Calculated properties

- Bi2SnHg(11-20) in R-3m, 6.6 Å thick film: PET-OMat-S (machine-learned potential) E_surf 0.33 J m⁻²
- RhZnYGe2(1 0 0) in I-4m2, 6.0 Å thick film: HSE12s (remark: doubtful: it includes the strain energy of another functional's geometry) E_surf 1.50 J m⁻²
- cesium nickel bromide (CsNiBr3) in P63/mmc, (11-20) surface plane, 14.8 Å thick film: optPBE-vdW (remark: doubtful: it includes the strain energy of another functional's geometry) E_surf 0.28 J m⁻²
- NiCo2W(1 0 0) in I4/mmm, 7.2 Å thick film: DFT-PBEsol E_surf 3.44 J m⁻²
- ZnCu2Zr(1 1 0) in Fm-3m, 6.5 Å thick film: MS1 (remark: doubtful: it includes the strain energy of another functional's geometry) E_surf 1.79 J m⁻²
- Ga5Au2(0 0 1) in C2/c, 4.9 Å thick film: PBEsol+D3(BJ) (remark: doubtful: it includes the strain energy of another functional's geometry) E_surf 1.18 J m⁻²
- Ti2Ta2Ru3Cu in R3m, (11-20) surface, 4.4 Å film: DFT-PBEsol E_surf 2.31 J m⁻²
- Ag2CdGeSe2Te2 in Fmm2, (110) surface, 9.2 Å film: DFT-r2SCAN E_surf 0.39 J m⁻²